DFT results

Sc3AsO7 (C2221); r²SCAN; Vzz at the As nucleus 8.34 ×10²¹ V/m²; As quadrupolar asymmetry parameter ηQ 0.03; magnitude of e²qQ/h at the As site 62.7 MHz; highest-frequency As NQR line 31.4 MHz
KUBr5 (C2/c, No. 15); r²SCAN+U; Vzz at the K nucleus -0.43 ×10²¹ V/m²; K quadrupolar asymmetry parameter ηQ 0.52; magnitude of e²qQ/h at the K site 0.626 MHz; highest-frequency K NQR line 0.327 MHz
MgNi3In2 (Cmmm, No. 65); r²SCAN; Vzz at the Mg nucleus -0.37 ×10²¹ V/m²; Mg quadrupolar asymmetry parameter ηQ 0.53; magnitude of e²qQ/h at the Mg site 1.80 MHz; highest-frequency Mg NQR line 0.514 MHz; Vzz at the In nucleus 1.91 ×10²¹ V/m²; In quadrupolar asymmetry parameter ηQ 0.11
NiAs-type CuSn; r²SCAN; Vzz at the Cu nucleus -3.32 ×10²¹ V/m²; Cu quadrupolar asymmetry parameter ηQ 0.00; magnitude of e²qQ/h at the Cu site 17.7 MHz; highest-frequency Cu NQR line 8.83 MHz; Vzz at the Sn nucleus 7.11 ×10²¹ V/m²; Sn quadrupolar asymmetry parameter ηQ 0.00
Ca3Ni2Ge2 (Pbcm, No. 57); r²SCAN; Vzz at the Ni nucleus 4.19 ×10²¹ V/m²; Ni quadrupolar asymmetry parameter ηQ 0.54; magnitude of e²qQ/h at the Ni site 16.4 MHz; highest-frequency Ni NQR line 8.59 MHz
Ti2FeNiIr2In2 (P-4m2, No. 115); r²SCAN; Vzz at the Ti nucleus -0.87 ×10²¹ V/m²; Ti quadrupolar asymmetry parameter ηQ 0.85; magnitude of e²qQ/h at the Ti site 5.18 MHz; highest-frequency Ti NQR line 1.03 MHz; Vzz at the Fe nucleus -0.09 ×10²¹ V/m²; Fe quadrupolar asymmetry parameter ηQ 0.00
KMgInCl4 (P21/m, No. 11); r²SCAN+rVV10; Vzz at the K nucleus -1.24 ×10²¹ V/m²; K quadrupolar asymmetry parameter ηQ 0.44; magnitude of e²qQ/h at the K site 1.81 MHz; highest-frequency K NQR line 0.931 MHz; Vzz at the Mg nucleus 0.51 ×10²¹ V/m²; Mg quadrupolar asymmetry parameter ηQ 0.77
CdGeO3 (C2/c, No. 15); r²SCAN; Vzz at the Ge nucleus -10.2 ×10²¹ V/m²; Ge quadrupolar asymmetry parameter ηQ 0.45; magnitude of e²qQ/h at the Ge site 48.3 MHz; highest-frequency Ge NQR line 7.92 MHz
MgZrAs2 (R-3m, No. 166); r²SCAN; Vzz at the Mg nucleus 0.17 ×10²¹ V/m²; Mg quadrupolar asymmetry parameter ηQ 0.00; magnitude of e²qQ/h at the Mg site 0.826 MHz; highest-frequency Mg NQR line 0.248 MHz; Vzz at the Zr nucleus -1.48 ×10²¹ V/m²; Zr quadrupolar asymmetry parameter ηQ 0.00
CsAgUTe3 (Cmcm, No. 63); r²SCAN+rVV10; Vzz at the Cs nucleus 3.88 ×10²¹ V/m²; Cs quadrupolar asymmetry parameter ηQ 0.19; magnitude of e²qQ/h at the Cs site 0.322 MHz; highest-frequency Cs NQR line 0.069 MHz; Vzz at the Ag nucleus -1.71 ×10²¹ V/m²; Ag quadrupolar asymmetry parameter ηQ 0.57
TlPbCrCl6 (P312); r²SCAN+U+rVV10; Vzz at the Tl nucleus -1.44 ×10²¹ V/m²; Tl quadrupolar asymmetry parameter ηQ 0.00; Vzz at the Pb nucleus 11.0 ×10²¹ V/m²; Pb quadrupolar asymmetry parameter ηQ 0.01; Vzz at the Cr nucleus 0.026 ×10²¹ V/m²; Cr quadrupolar asymmetry parameter ηQ 0.20
Zn5Al (C2/m, No. 12); r²SCAN; Vzz at the Al nucleus 0.48 ×10²¹ V/m²; Al quadrupolar asymmetry parameter ηQ 0.93; magnitude of e²qQ/h at the Al site 1.69 MHz; highest-frequency Al NQR line 0.453 MHz